According to DFT (PBEsol), LuSiNO2 (space group Imma) has an electron effective mass of 0.53 electron masses.
At the mBJ level, hafnium silicate (space group Cmmm) (-1.2% isotropic strain within the (010) plane) shows a hole mass (harmonic mean over directions) of 1.971 m_e.
According to DFT (PBEsol), Li2MgPbS4 (space group I-4) has an electron effective mass of 0.40 electron masses.
According to DFT (r2SCAN), AlGaTa2O8 (space group Cm) (remark: doubtful: two programs disagree under PBEsol) has a calculated band gap of 4.55 eV.
According to DFT (r2SCAN), hafnium nitride (space group P63/mmc) (-0.75% axial strain in the [0001] direction) (remark: doubtful) has a mean Fermi velocity of 5.130 10⁵ m/s.
At the DFT (r2SCAN) level, HfV2N (space group Cmc21) (on the lattice of HfTi2N) shows a mean distance to the nearest neighbour of 2.068 Å and a mean distance from the V site to its first shell of neighbours of 2.056 Å.
According to DFT (LDA), Mn3Fe2Ni (space group P3m1) has a calculated band gap of 0.00 eV.
According to SevenNet-0 (machine-learned potential), Sc4RhNi2Zn (space group R-3m) has a volume of 16.9 Å³ per atom.
At the DFT (PBEsol) level, Au2InGa2 (space group P63/mmc) (under uniaxial strain of +3% in the [0001] direction, other dimensions fixed) shows a density of states within about 0.2 eV of the Fermi level of 0.330 states/eV per atom, an energy relative to the unstrained cell of 8.818 meV/atom and a uniaxial stress, positive in tension of 4.761 GPa.
At the DFT (r2SCAN) level, AgCdAlTe3 (space group Cm) (+1.6% biaxial strain in the (001) plane, other dimensions held) shows an energy relative to the unstrained cell of 4.634 meV/atom and a mean in-plane stress, positive in tension of 1.464 GPa.
At the DFT (r2SCAN) level, La2Sc3LuO9 (space group P3m1) shows a formation energy of -3.66 eV per atom.
According to HSE12, Ti3Zr3VBi2 (space group P-62m) (lattice fixed to that of Hf3Zr3VBi2) has a density of states within about 0.2 eV of the Fermi level of 0.756 states/eV per atom.
At the DFT (r2SCAN) level, MnRu3Co2 (space group Amm2) shows a formation energy of 0.24 eV per atom.
According to hybrid DFT (HSE06), AgZnBi (space group C2/m) has a bulk modulus of 49 GPa.
At the MS-PBEl level, Ta2WB6 (space group R-3m) (+2% axial strain in the [11-20] direction) shows a volume of 9.1 Å³ per atom.
At the hybrid DFT (HSE06) level, Pb4SrTe5 (space group R-3m) (+1.6% isotropic strain within the (0001) plane) shows a calculated smallest direct gap of 1.464 eV.
At the DFT (r2SCAN) level, Hf5In11 (space group P4mm) (lattice fixed to that of Ti5In11) shows a mean distance to the nearest neighbour of 2.996 Å and a mean distance from the Hf site to its 12 nearest neighbours of 3.068 Å.
According to PBEsol+DMFT, FeCuGe (space group Cmcm) (lattice fixed to that of FeCuSi) has a largest lasting moment of a d shell in the paramagnet of 0.892 μB, a largest instantaneous moment of a d shell of 1.902 μB and a mass enhancement of the quasiparticles of 2.233.
At the SOGGA11 level, InTlCl6 (space group R-3) shows a formation energy of -0.68 eV per atom.
At the PET-MAD-S 1.6 (machine-learned potential) level, SrCaY4O8 (space group F-43m) (-2.4% isotropic strain within the (001) plane) shows a volume of 16.0 Å³ per atom.
At the DFT (r2SCAN) level, ST12 carbon shows a bulk modulus of 412 GPa. Experiment gives C (diamond, Fd-3m) a bulk modulus of 442 GPa (isothermal).
At the DFT (PBEsol) level, V7Mo2 (space group C2/m) (at 4 GPa) shows a density of states within about 0.2 eV of the Fermi level of 1.302 states/eV per atom.
At the DFT (r2SCAN) level, ScB3N4 (space group Cm) shows a density of 3.232 g/cm³, a mean distance to the nearest neighbour of 1.550 Å, a lattice constant a of 9.124 Å, a lattice constant b of 2.642 Å, a lattice constant c of 5.907 Å and a β of the conventional cell of 105.7 °.
At the LAK level, Zr3S2Se2Te2 (space group P-3m1) (-2% isotropic strain within the (0001) plane) shows a density of states within about 0.2 eV of the Fermi level of 0.189 states/eV per atom.